Calculated properties

Calculations on orthorhombic Al3PAs2 in Imm2 (-1.5% biaxial strain in the (001) plane) with PBEsol yield a strain energy of 3.679 meV atom⁻¹ and a ⟨σ∥⟩ (tension positive) of -1.784 GPa.

Calculations on cubic TiNbMo4 in F-43m with MACE-MPA-0 (machine-learned potential) yield a lowest zone-centre optic mode frequency (negative when imaginary) of 120.9 cm⁻¹.

Calculations on La2ScAg in P4mm with HSE06 yield a lowest zone-centre optic mode frequency (negative when imaginary) of 54.24 cm⁻¹.

Calculations on rhombohedral Ge2STe in R3m (at 6 GPa) with LDA yield a lowest zone-centre optic mode frequency (negative when imaginary) of -48.73 cm⁻¹.